G0W0@r²SCAN, with spin-orbit coupling where it matters, at 300 K run on BeGa2O4 [Pnma], start: r²SCAN, carriers: holes finished: m*_DOS (holes, G0W0) = 1.56 m0
G0W0@r²SCAN, with spin-orbit coupling where it matters, at 300 K run on SiC [#62], start: r²SCAN, carriers: holes finished: m*_DOS (holes, G0W0) = 1.28 m0
G0W0@r²SCAN, with spin-orbit coupling where it matters, at 300 K run on ilmenite-type MgGeO3 finished: m*_DOS (holes, G0W0) = 8.01 m0
G0W0@r²SCAN, with spin-orbit coupling where it matters, at 300 K run on BiAlZnTe [#160], start: r²SCAN, carriers: holes finished: m*_DOS (holes, G0W0) = 0.20 m0
G0W0@r²SCAN, with spin-orbit coupling where it matters, at 300 K run on HfRa2O4 [#139] finished: m*_DOS (holes, G0W0) = 3.78 m0
G0W0@r²SCAN, with spin-orbit coupling where it matters, at 300 K run on BiMg2Sc3S8 [R-3m], start: r²SCAN, carriers: holes finished: m*_DOS (holes, G0W0) = 4.19 m0
G0W0@r²SCAN, with spin-orbit coupling where it matters, at 300 K run on TiSi39C40 [#6], start: r²SCAN, carriers: holes finished: m*_DOS (holes, G0W0) = 1.82 m0